Computed values

Compound & Symmetry & Theory & Remark & Excess enthalpy over a mechanical mixture of C2/m CuPS$_{3}$ and C2/m CuSbS$_{3}$ [meV/atom] \\
\hline
Cu2SbPS6 & Cm & DFT-PBEsol & doubtful: the cell and its end members may not have kept one structure & 3.688 \\